First-principles data

Compound & Space group & Case & Theory & Remark & Result \\
\hline
Ge0.95Cd0.05Se & Pnma & random alloy & r2SCAN+rVV10 & - & mean separation between nearest-neighbor germanium and selenium atoms 2.56 Å; mean separation between nearest-neighbor cadmium and selenium atoms 2.70 Å \\
In3GaSb4(101) & I-42m & terminated by half a layer of In over Sb, from the bulk band edges & r2SCAN+rVV10 & - & valence band maximum below the vacuum level 4.52 eV \\
zincblende beryllium selenide & F-43m & arsenic at the selenium position, optimal growth conditions for forming the defect & r2SCAN with HSE06 band edges & further charges may be stable & formation energy (charge 0, Fermi level at VBM) 0.95 eV; formation energy (charge -1, Fermi level at VBM) 2.23 eV \\
Y4PtGa3(001) & Imm2 & terminated by Y over Pt and, on the other side, terminated by Y over Ga & r2SCAN & - & averaged surface energy E_surf 0.94 J/m2; isotropic part of the mean tensile surface stress 1.1 N/m \\
yavapaiite-type BaGe(PO4)2 & - & hydrogen interstitial & r2SCAN with HSE06 band edges & - & 0–0 transition energy for hole capture starting from charge state -1 4.12 eV; dFC (hole capture, initial charge state -1) 2.61 eV; emission maximum assuming radiative hole capture by a center of charge -1 1.51 eV; PL FWHM (300 K, hole capture, initial charge -1) 1.00 eV \\
tetragonal zinc orthotitanate & - & zinc vacancy defect, Wyck. 4a, frac. coords. 0 0.24 0, most defect-favoring growth limit & r2SCAN with HSE06 band edges & - & formation energy (charge +3, Fermi level at VBM) 1.24 eV; formation energy (charge +2, Fermi level at VBM) 1.75 eV; formation energy (charge +1, Fermi level at VBM) 2.54 eV; formation energy (charge -2, Fermi level at VBM) 5.23 eV \\
MnW2Se2S4(100) & Pc & terminated by S over W, S and Se, from the bulk band edges & HSE06 & - & CBM depth below vacuum 4.48 eV \\
L21 Pd2ZrIn(110) & - & terminated by Pd2ZrIn over Pd2ZrIn & r2SCAN & - & directionally averaged tensile surface stress 2.3 N/m \\
MgO & - & Cl migration by the vacancy mechanism, rock-salt, on O's site, paired with a vacancy of O, charge +3 & HSE06 & this method missed its lab check & barrier to long-range migration in 3D 2.07 eV \\
K2MoO4 (potassium molybdate) & C2/m & (20-1) surface plane, terminated by K over O & r2SCAN & - & directionally averaged tensile surface stress 0.2 N/m \\
BiInSe3 & R3m & N on Se's site, site 3a at 0 0 0.39, in the growth that favours it most & r2SCAN+rVV10 with HSE06 band edges & - & formation energy (charge +1, Fermi level at VBM) 3.94 eV; formation energy (charge 0, Fermi level at VBM) 3.33 eV; formation energy (charge -1, Fermi level at VBM) 3.33 eV \\
LaYO2(O2) & Cm & (010) surface plane, terminated by LaYO2(O2) over LaYO2(O2), from the bulk band edges & r2SCAN & - & CBM depth below vacuum 0.60 eV \\
BaCa2MgSi2O8 & P-3 & Si vacancy & r2SCAN with HSE06 band edges & - & 0–0 transition energy for hole capture starting from charge state -4 3.50 eV; dFC (hole capture, initial charge state -4) 1.08 eV; average phonon energy ⟨ħω⟩ for hole trapping at a defect of charge -4 45 meV; lower bound to the Huang-Rhys S factor for hole capture at a centre in charge state -4 24.0; classical energy barrier for hole capture by multiphonon emission at charge -4 1.35 eV; emission maximum assuming radiative hole capture by a center of charge -4 2.41 eV \\
Hf3SnO8 & P2 & chlorine at the oxygen position, 2e position (0.23, 0.92, 0.33), grown under conditions most conducive to this defect & r2SCAN with HSE06 band edges & further charges may be stable & formation energy (charge +1, Fermi level at VBM) -1.08 eV \\
VMo2O6 & P42/mnm & - & r2SCAN & - & mean atomic volume 10.6 A^3/atom \\
Ba2ScSbO6 & Fm-3m & antimony on the scandium site & r2SCAN with HSE06 band edges & further charges may be stable & PL FWHM (300 K, hole capture, initial charge 0) 0.65 eV \\